With B3LYP-D4/C-PCM, we obtain for the second transition state in the aqueous cleavage of the In-O bond of InF2(H2O)-OIn(OH)2(H2O) (a cluster model of In2O3) by F⁻ (3 further explicit waters, etchant at 1 mol/L, a path on which the metal first binds the new group; at this point: In-O breaks) an internuclear distance of the scissile In–O bond to the leaving group of 3.231 Å and an absolute value of the imaginary frequency of 110 1/cm.
Calculations on the second transition state in the aqueous cleavage of the In-O bond of In(OH)F(H2O)-OIn(OH)2(H2O) (a cluster model of In2O3) by H2O2 (keeping its O-O bond) (3 further explicit waters, etchant at 1 mol/L, a path on which the metal first binds the new group; at this point: H transfer) with B3LYP-D4/C-PCM yield an internuclear distance of the scissile In–O bond to the leaving group of 2.174 Å and an absolute value of the imaginary frequency of 258 1/cm.
With ωB97X-D3(BJ), we obtain for gaseous InO (name: indium monoxide) an In–O interatomic distance of 2.079 Å.
With B3LYP-D4/C-PCM, we obtain for the intermediate state in In-O bond cleavage by HCl(aq) in In2O3 modeled as the cluster InF2(H2O)-OIn(OH)2(H2O) (3 further explicit waters, etchant at 1 mol/L, its parts already together, a path on which the metal first binds the new group; at this point: with the bond whole and a new group other than water on the metal) an internuclear distance of the scissile In–O bond to the leaving group of 2.177 Å, an In–Cl distance to the incoming group of 2.476 Å and a new bond–leaving group bond angle of 91 degrees.
With PBE0-D3(BJ), we obtain for gaseous [In(OEt)]2 a d(In-O), centre to ligand of 2.219 Å, an intrinsic atomic orbital charge on the central In of 0.46 e, a q(In) of the central atom from Bader analysis of 0.72 e and a spacing between the two central atoms of 3.580 Å.
Calculations on gaseous InOBr (name: bromooxoindium) with ωB97X-D3(BJ) yield an In–O interatomic distance of 1.822 Å, an In–Br interatomic distance of 2.383 Å and a ∠Br–In–O of 180 degrees.
Calculations on gaseous In(hfac) (hfac: hexafluoroacetylacetonato) with PBE0-D3(BJ) yield a d(In-O), centre to ligand of 2.292 Å, an intrinsic atomic orbital charge on the central In of 0.58 e and a q(In) of the central atom from Bader analysis of 0.81 e.
Calculations on the second transition state in the aqueous cleavage of the In-O bond of In(OH)2(H2O)-OIn(OH)2(H2O) (a cluster model of In2O3) by two HF (3 further explicit waters, etchant at 1 mol/L, its parts already together, a path on which the metal first binds the new group; at this point: In-O breaks) with B3LYP-D4/C-PCM yield an internuclear distance of the scissile In–O bond to the leaving group of 3.044 Å and an absolute value of the imaginary frequency of 87 1/cm.
Calculations on the first transition state encountered when HF and H3O⁺ jointly cleave the In-O bond of In(OH)F(H2O)-OIn(OH)2(H2O) (a cluster representing In2O3) in aqueous solution (3 further explicit waters, etchant at 1 mol/L, its parts already together, a path on which the metal first binds the new group; at this point: In-F forms) with B3LYP-D4/C-PCM yield an internuclear distance of the scissile In–O bond to the leaving group of 2.134 Å, an absolute value of the imaginary frequency of 107 1/cm, a forming In–F bond distance of 2.840 Å and a forming bond–leaving group bond angle of 86 degrees.
With B3LYP-D4/C-PCM, we obtain for the TS2 structure on the In–O cleavage pathway of InF2(H2O)-OIn(OH)2(H2O) (a molecular model of In2O3) reacting with HF in water (3 further explicit waters, etchant at 1 mol/L, a path on which the metal first binds the new group; at this point: In-O breaks and H transfer) an internuclear distance of the scissile In–O bond to the leaving group of 3.021 Å and an absolute value of the imaginary frequency of 99 1/cm.
With ωB97X-D3(BJ), we obtain for gaseous InO⁺ (triplet, in loosely held pieces, cation of: indium monoxide) an In–O interatomic distance of 2.921 Å.
Calculations on In(OH)2(H2O)-OIn(OH)2(H2O)(aq) (before any attack on the bond shown by the dash, its lowest tautomer has a proton moved) with B3LYP-D4/C-PCM yield an internuclear distance of the scissile In–O bond to the leaving group of 2.160 Å.
With PBE0-D3(BJ), we obtain for gaseous In(OiPr)3 a d(In-O), centre to ligand of 1.983 Å, an intrinsic atomic orbital charge on the central In of 1.27 e and a q(In) of the central atom from Bader analysis of 1.80 e.
Calculations on the intermediate in the aqueous cleavage of the In-O bond of In(OH)2(H2O)-OSn(OH)3 (a cluster model of an oxide of In, Ga, Zn or Sn, such as IGZO or ITO) by H3PO4 (3 further explicit waters, etchant at 1 mol/L, a path on which the metal first binds the new group; at this point: with the bond whole and a new group other than water on the metal) with B3LYP-D4/C-PCM yield an internuclear distance of the scissile In–O bond to the leaving group of 2.167 Å.